Computed values

Task: estimate the transition-state theory on r2SCAN+rVV10 (no better than guessing on published processes) result for the initial uptake of bis(2,4-dimethylpentadienyl)ruthenium with no inhibitor on bare C54-TiSi₂(001) substrate against an amorphous SiO₂ substrate with 4.1 × 10¹⁴ OH/cm² (partial pressure of the precursor: 10 Pa) (remark: this method missed its lab check on sticking probabilities; first steps on ideal surfaces, not a film's selectivity; one patch of a glass that a learned potential made; the slab has a lower form; this approach missed its lab check on selectivity; uptake on SiO2 is rough; uptake on TiSi2(001) may be too high).
Answer: log₁₀ of the uptake selectivity ratio, TiSi₂(001) over SiO₂, at 150 °C 9.6, log₁₀ of the uptake selectivity ratio, TiSi₂(001) over SiO₂, at 250 °C 7.8 and log₁₀ of the uptake selectivity ratio, TiSi₂(001) over SiO₂, at 350 °C 7.3